Calculated properties

formula; symmetry; system; theory; remark; result
MgHfNiZn; F-43m; -; r2SCAN+rVV10; -; "density of states within about 0.2 eV of the Fermi energy 0.508 states/eV per atom; Fermi-surface average of v_F 4.123 10⁵ m/s"
NiAg2Cu4; R3m; (11-20) surface, 6.6 Å film; WC; -; work function φ 4.25 eV
LiCeCu2P2; -; film, in (11-20) orientation,, thickness ≈ 8 Å, Y substituted for the outermost Ce; GGA-PBEsol; -; "mean nearest-neighbour (NN) spacing 2.420 angstrom; height difference Δz between the highest and lowest atoms 6.072 angstrom; substituent–host NN distance in the slab 2.719 angstrom"
TiNi3Si8; R-3m; Pd substituting for Ni (site 2 of 2), 1 in 12; SevenNet-0 (machine-learned potential); -; ΔE_sub 0.48 eV
Ga4Al2N5P; R3; As substituting for N (site 3 of 3), 1 in 10; MACE-MPA-0 (machine-learned potential); -; ΔE_sub 2.07 eV
SrIn2P2; R-3m; (11-20)-oriented surface, film thickness 6.1 Å; r²SCAN; -; conduction band minimum below the vacuum level 3.65 eV
Pt2AgCu4; R3m; -; HSE; -; density of states within about 0.2 eV of the Fermi energy 0.259 states/eV per atom
MgPb3S2Se2; R3m; Ge at the Pb position (next to 6 S), site fraction 1/12; CAM-B3LYP; -; "calculated maximum gap around the Fermi energy 3.136 eV; calculated ε(lowest unoccupied) − ε(highest occupied) 3.136 eV"
Ta5Mo4Co; P4/mmm; (110)-oriented surface, film thickness 6.8 Å; r²SCAN; -; calculated electronic band gap 0.00 eV
Ti7Rh; Immm; (100) surface, 4.6 Å film; r²SCAN; -; "mean nearest-neighbour (NN) spacing 2.640 angstrom; z_max − z_min of the slab's atomic positions 3.061 angstrom; minimum distance between any two atoms 2.420 angstrom"
Hf2O; Pnnm; (001) surface, 7.9 Å film; HSE; doubtful: it includes the strain energy of another functional's geometry; surface formation energy 2.02 J m-2
Sr4Au2N; I4/mmm; (001)-oriented surface, film thickness 15.7 Å; GGA-PBEsol; -; surface formation energy 0.40 J m-2
Th2Ge; -; film, in (101) orientation,, thickness ≈ 12 Å, Zn substituted for the outermost Ge; GGA-PBEsol; -; work function φ 3.22 eV
Al5As3Sb2; R3m; -; HSE; -; mean atomic volume 25.4 Å³/atom
RbAgH2Br4; I222; -; HSE; doubtful; harmonic average of the effective mass of holes over crystal directions 1.757 m0
UIr2Si2; P4/nmm; (100) surface, 4.1 Å film; PBEsol+SOC; not the ground state; work function φ 3.67 eV
L12 TaRh3; -; -; PBEsol+DMFT; -; "largest screened d-shell local moment in the paramagnetic phase 0.058 Bohr magnetons; maximum short-time (τ = 0) d-shell moment 1.263 Bohr magnetons; QP mass enhancement 1.130"
TiTaC; P3m1; -; PET-OMat-S (machine-learned potential); -; minimum optical phonon frequency ω_min at the Γ point (imaginary modes negative) 189.8 cm⁻¹
Mg4Y5Ag; P4/mmm; La at the Y position (site 3 of 3), site fraction 1/20; GAM; doubtful: it includes the strain energy of another functional's geometry; ΔE_sub 0.05 eV
Fe6PtPdNi2; P4mm; (110)-oriented surface, film thickness 3.7 Å; r²SCAN; -; "density of states within about 0.2 eV of the Fermi energy 0.697 states/eV per atom; DOS spin polarization near E_F -61.47 %; maximum local spin moment 3.409 Bohr magnetons"
Hf2ZrVSe8; P2/m; -; r2SCAN+D3(BJ); -; "lattice constant a 6.394 angstrom; b-axis length 3.689 angstrom; lattice parameter c 12.22 angstrom"
wurtzite zinc telluride; P63mc; Hf at the Zn position, site fraction 1/18; DFT-LDA; doubtful: the moment doesn't fit the electron count, so bands are partly filled on this k-mesh; "total spin moment per cell 1.504 Bohr magnetons; maximum local spin moment 0.678 Bohr magnetons"
Hf4Zr2CN5; C2/m; As at the N position (site 2 of 3), site fraction 1/15; r²SCAN; -; density of states within about 0.4 eV of the Fermi energy 0.276 states/eV per atom
ZrMn6GaSn5; P-6m2; neutral native Sn interstitial, 39-atom supercell; r²SCAN; -; "density of states within about 0.4 eV of the Fermi energy 0.639 states/eV per atom; DOS spin polarization near E_F -37.88 %; maximum local spin moment 3.809 Bohr magnetons"